Simulation summary

Crystal  Space group  Case  experimental value  Functional  Remark  Computed Eg [eV]
AlC4GaHf6Ta4  Cm, no. 8  -  -  GGA-PBEsol  -  0.00
AgCl  P4_2/mnm, no. 136  (110) surface, 12.5 Å thick film  bulk AgCl (Fm-3m): band gap = 3.25 eV  HSE  doubtful: the cells may differ in a second way, such as a distortion that only some of them made, so their differences needn't come from the stated change  2.81